DFT results

ZrCd2Sb in I-4m2, #119 by DFT (r2SCAN) => near-Fermi-level density of states (DOS, window half-width ≈ 0.2 eV) 0.478 states/eV per atom, mean magnitude of the group velocity on the Fermi surface 4.410 10⁵ m/s, G_H 39.39 GPa, Young's modulus (Voigt–Reuss–Hill average) 102.6 GPa, second-order elastic constant C11 122.7 GPa, second-order elastic constant C12 80.93 GPa
CaCuO2 in Cmmm, #65, (010) plane strained biaxially by -1.5% by DFT (r2SCAN) => near-Fermi-level density of states (DOS, window half-width ≈ 0.2 eV) 0.272 states/eV per atom, strain energy 4.872 meV/atom, average of the two in-plane principal stresses (tension taken as positive) -4.588 GPa
GdY2Ag3In3 in Amm2, +1% biaxial strain in the (001) plane by DFT (PBEsol) => near-Fermi-level density of states (DOS, window half-width ≈ 0.2 eV) 0.482 states/eV per atom, spin polarization near the Fermi level -7.43 %, largest local magnetic moment (spin contribution) 6.812 μB, strain energy 1.840 meV/atom, average of the two in-plane principal stresses (tension taken as positive) 1.314 GPa
Sc4Sb3Se in Cmmm, -0.5% biaxial strain in the (001) plane by DFT (PBEsol) => near-Fermi-level density of states (DOS, window half-width ≈ 0.2 eV) 0.317 states/eV per atom, strain energy 0.574 meV/atom, average of the two in-plane principal stresses (tension taken as positive) -0.730 GPa
Sr2Pt4AgSb3 in P-4m2, #115, ε_[001] = -4.5%, uniaxial by SCAN => near-Fermi-level density of states (DOS, window half-width ≈ 0.2 eV) 0.348 states/eV per atom
MgCdHg2S4 in P4mm, #99 by hybrid DFT (HSE06) => near-Fermi-level density of states (DOS, window half-width ≈ 0.2 eV) 0.091 states/eV per atom
Co2Pt in P-3m1, #164 by DFT (PBEsol) => near-Fermi-level density of states (DOS, window half-width ≈ 0.2 eV) 0.845 states/eV per atom, mean magnitude of the group velocity on the Fermi surface 4.027 10⁵ m/s, spin polarization near the Fermi level -59.35 %, largest local magnetic moment (spin contribution) 1.759 μB, orbital part of the moment on the most strongly magnetic element 0.087 μB
PdAu2Zn5 in I4/mmm, #139, at p = 8 GPa by DFT (LDA) => near-Fermi-level density of states (DOS, window half-width ≈ 0.2 eV) 0.204 states/eV per atom